## trigonal GeSSe [No. 156]
DFT (LDA) results
mean atomic volume: 20.1 Å³/atom

## tetragonal TiAgGa₂ [No. 123]
DFT-PBEsol results
remark: without LO-TO splitting
highest Γ-point phonon frequency: 252 cm-1

## hexagonal HfTaN₂ [No. 187]
DFT-PBE results
E_form: -1.33 eV atom⁻¹

## half-Heusler TiNiGe [F-43m]
DFT-r2SCAN results
E_form: -0.76 eV atom⁻¹